Computed values

In3Al2Sb5 (space group I-4m2, no. 119), (100) facet, 4.5 Å thin film by HSE06 => mean NN distance 2.705 Å, film thickness t from the outermost nuclear positions 3.317 Å, min. internuclear distance 2.608 Å
CoAuCuSn3 (space group P-3m1), (10-10) surface, 3.5 Å film by r2SCAN => mean NN distance 2.562 Å, film thickness t from the outermost nuclear positions 2.529 Å, min. internuclear distance 2.506 Å
YScAgZn (space group F-43m, no. 216), (110) facet, 7.3 Å thin film by r2SCAN => mean NN distance 2.924 Å, film thickness t from the outermost nuclear positions 5.215 Å, min. internuclear distance 2.858 Å
Co4PdAl5 (space group P4/mmm, no. 123), (110) facet, 4.0 Å thin film by PBEsol => mean NN distance 2.457 Å, film thickness t from the outermost nuclear positions 2.127 Å, min. internuclear distance 2.436 Å
ScZrN2 (space group R-3m, no. 166), (11-20) facet, 4.8 Å thin film by r2SCAN => mean NN distance 2.196 Å, film thickness t from the outermost nuclear positions 3.031 Å, min. internuclear distance 2.179 Å
Pd2In (space group Pnma, no. 62), (100) facet, 11.3 Å thin film by r2SCAN => mean NN distance 2.709 Å, film thickness t from the outermost nuclear positions 10.10 Å, min. internuclear distance 2.641 Å
GaAlP2 (space group P21/m, no. 11), (001) facet, 6.4 Å thin film by HSE06 => mean NN distance 2.289 Å, film thickness t from the outermost nuclear positions 7.699 Å, min. internuclear distance 2.287 Å
gallium(III) antimonide (GaSb) (space group I-4m2, no. 119), (100) facet, 5.5 Å thin film by r2SCAN => mean NN distance 2.899 Å, film thickness t from the outermost nuclear positions 3.424 Å, min. internuclear distance 2.899 Å
Y3Sb2Te, (10-10)-oriented slab, ≈11-Å-thick layer, film plane {211} in the underlying cubic frame, outermost Y exchanged for Lu by PBEsol => mean NN distance 2.946 Å, geometric thickness (center to center of the outermost atoms) 10.12 Å, dNN between a substituted site and the rest of the film 2.807 Å
Hf3C2O (space group C2/m, no. 12), (100) facet, 4.9 Å thin film by r2SCAN => mean NN distance 2.150 Å, film thickness t from the outermost nuclear positions 3.203 Å, min. internuclear distance 2.073 Å
Fr2PoCl4Br2 (space group I4/mmm, no. 139), (100) facet, 7.7 Å thin film by HSE06 => mean NN distance 2.888 Å, film thickness t from the outermost nuclear positions 7.428 Å, min. internuclear distance 2.562 Å
ZrCuGe (space group P4/nmm, no. 129), (001) facet, 20.0 Å thin film by r2SCAN => mean NN distance 2.594 Å, film thickness t from the outermost nuclear positions 17.50 Å, min. internuclear distance 2.465 Å
HfTi2Sb (space group Cmcm), (001) surface, 3.9 Å film by r2SCAN => mean NN distance 2.787 Å, film thickness t from the outermost nuclear positions 2.988 Å, min. internuclear distance 2.669 Å
SnReS4 (space group Pmma, no. 51), two-dimensional (2D) nanosheet, 2 monolayers by r2SCAN+rVV10 => mean NN distance 2.301 Å, geometric thickness (center to center of the outermost atoms) 17.46 Å, mean layer spacing 8.129 Å
CuInS2 (space group Pnma), (100) surface, 19.2 Å film by HSE06 => mean NN distance 2.294 Å, film thickness t from the outermost nuclear positions 18.68 Å, min. internuclear distance 2.155 Å
orthorhombic LaYO3 (space group Pnma), (001) surface, 11.7 Å film by HSE06 => mean NN distance 2.243 Å, film thickness t from the outermost nuclear positions 10.32 Å, min. internuclear distance 2.128 Å